{"formula": "InGaZnO4 (amorphous)", "case": "O atom (bonded to 1 Ga and 3 Zn; 3.10 Å from the defect) at an O vacancy (charge 0; the missing O was bonded to 2 In, 1 Ga and 1 Zn; nearest metals Ga at 1.4 Å, In at 2.0 Å, Zn at 2.5 Å, In at 2.7 Å and Zn at 3.2 Å)", "xc": "LAK on r2SCAN geometries", "remark": "such values missed their lab check; a learned potential made the glass", "quadrupole coupling C_Q of ¹⁷O [MHz]": -3.82}
{"formula": "amorphous In2O3", "case": "O atom (bonded to 4 In; 3.80 Å from the defect) at interstitial H (charge +1; as a hydroxyl; nearest metals In at 2.6 Å, In at 2.8 Å, In at 2.9 Å, In at 3.2 Å and In at 3.3 Å)", "xc": "r²SCAN", "remark": "such values missed their lab check; a learned potential made the glass", "quadrupole coupling C_Q of ¹⁷O [MHz]": -3.35, "field-gradient asymmetry η": 0.44}